Crystal, System, Functional, Remark, Calculated band gap (counting any defect levels) [eV]
planar-constrained hexagonal h-AlN with 4.17% of the cations replaced by B, "clamped to the wurtzite phase's (0001) plane at 0% biaxial strain, one quasi-random Al46B2N48 cell", HSE06 on r2SCAN+rVV10 geometries, this method missed its lab check, 4.82
"ZrO2:(Lu,Nb) in the polar Pca2₁ phase, on 12.5% and 12.5% of cation sites respectively", "stress-free, one quasi-random Zr24Lu4Nb4O64 cell", DFT-HSE06, not checked against measurements, 4.70